GGA-PBE gives PdSe (palladium(II) selenide) [P4₂/mbc] a calculated Eg^dir of 0.29 eV.